r2SCAN+rVV10 gives Yb-doped, O-deficient tetragonal HfO₂ (P42/nmc) with Yb on 12.5% of cation sites and compensating vacancies on 3.12% of O sites (stress-free, one quasi-random Hf28Yb4O62 cell) (remark: the tetragonal cell is distorted, and is tetragonal only on average) an effective coordination number around Yb of 7.6, an average first-shell bond length of Yb of 2.292 angstrom, an effective coordination number around Hf of 6.8, an average first-shell bond length of Hf of 2.137 angstrom, an effective coordination number around O of 3.5 and an average first-shell bond length of O of 2.154 angstrom.